compound; symmetry; system; theory; remark; result
tetragonal ZnNiZr4; I422; -; DFT (r2SCAN); -; bulk modulus K 114 GPa
monoclinic ordered ZnSnAs1.5P0.5; C2; (11-1) face; band alignment in G0W0 (on r2SCAN's bands); -; "G0W0 ionization potential 5.65 eV; one-shot GW electron affinity at the most stable facet 4.69 eV"
rhombohedral Bi2Te3; R-3m; neutral Te vacancy, Te-rich; r2SCAN+rVV10; -; formation enthalpy 1.82 eV
CuCdAlS3; Cm; neutral Cu vacancy; DFT (r2SCAN); unsure; change in net spin moment caused by a single vacancy 0.00 μB
Hg7Tl5; C2/m; -; r2SCAN+rVV10; -; "D_calc 12.61 g/cc; decomposition energy ΔEd (compound minus competing phases) 10 meV/atom; cohesive energy per atom 1.43 eV atom⁻¹; DOS at EF 0.40 per eV per atom"
rhombohedral Al17La2; R-3m; -; DFT-PBEsol; -; magnetic moment per atom 0.00 μB per atom
tetragonal In5AgSe8; P-42m; -; r2SCAN+rVV10; -; "D_calc 5.50 g/cc; decomposition energy ΔEd (compound minus competing phases) 5 meV/atom; cohesive energy per atom 3.33 eV atom⁻¹"
Ti4CN2; Cmcm; (012) surface; DFT (r2SCAN); -; surface energy σ 2.16 J/m^2